hybrid DFT (HSE06) gives a (110) film of Pd5Sn (about 9 Å thick ({111} on the underlying cubic axes), with Cu for the outermost Pd) a D(E) averaged from about 0.2 eV below to about 0.2 eV above EF of 0.263 states/eV per atom.
HISS predicts that VRh [Cmmm] has a D(E) averaged from about 0.2 eV below to about 0.2 eV above EF of 0.218 states/eV per atom and a ⟨vF⟩ of 4.446 10⁵ m/s.